DFT results

rev-vdW-DF2 run on RuO3(OH)* dissociation into RuO3* and OH* on Ru(10-15) (remark: this method missed its lab check) finished: activation barrier from the adsorbed reactant = 0.28 eV
optB88-vdW//rev-vdW-DF2 run on dissociation of adsorbed MoO2Br2 into adsorbed MoO2Br and Br on Br-precovered Mo(110) (3.6 Br atoms per nm²), slab area 1.12 × 10⁻¹⁴ cm² per cell (remark: the same calculation in rev-vdW-DF2 missed its lab check on clean surfaces' barriers; the layer rearranges into a higher form than its reference, and a lower one may exist; it may split as it lands; the saddle has no imaginary mode on a rigid slab) finished: activation barrier from the adsorbed reactant = 0.27 eV
optB88-vdW//rev-vdW-DF2 run on the reaction CFO* → CF* + O* on Rh(111) (remark: the same calculation in rev-vdW-DF2 missed its lab check) finished: activation barrier from the adsorbed reactant = 1.57 eV